DFT results

r²SCAN run on NbZn3/AlGaN2 (0001) metal-semiconductor junction finished: interface energy per unit area = 1.14 J/m²
r²SCAN run on Ti3Rh5 on AlN(0001) finished: interface energy per unit area = 2.30 J/m²
r²SCAN run on TaPt3/CdTe (001) metal-semiconductor junction finished: interface energy per unit area = 1.19 J/m²
r²SCAN run on BaSi on Ge(111) finished: interface energy per unit area = -0.34 J/m²
r²SCAN run on Sr/GaSb (110) metal-semiconductor junction finished: interface energy per unit area = -2.63 J/m²
r²SCAN run on Nb3Rh/H-terminated diamond (100) metal-semiconductor junction finished: interface energy per unit area = 2.59 J/m²
r²SCAN run on LaPb3/AlGaSb2 (110) metal-semiconductor junction finished: interface energy per unit area = 0.26 J/m²
r²SCAN run on Er3Si5/Si (110) metal-semiconductor junction, with Sr segregated at the interface finished: interface energy per unit area = 0.25 J/m²
r²SCAN run on Hf5Si3 on Si(001), with segregated Au finished: interface energy per unit area = 0.81 J/m²
r²SCAN run on Sc5Sn3 on AlGaSb2(110) finished: interface energy per unit area = -0.22 J/m²
r²SCAN run on Sc on GaSb(001) finished: interface energy per unit area = -1.89 J/m²
r²SCAN run on Sc/α-Ga2O3 (0001) metal-semiconductor junction finished: interface energy per unit area = -8.53 J/m²
r²SCAN run on Zr3Si2/Cd2SeTe (001) metal-semiconductor junction finished: interface energy per unit area = -0.05 J/m²
r²SCAN run on Ba/Cd2SeTe (001) metal-semiconductor junction finished: interface energy per unit area = -4.68 J/m²
r²SCAN run on ScIr/c-BN (110) metal-semiconductor junction finished: interface energy per unit area = 2.68 J/m²
r²SCAN run on CuS/6H-SiC (000-1) metal-semiconductor junction finished: interface energy per unit area = 0.47 J/m²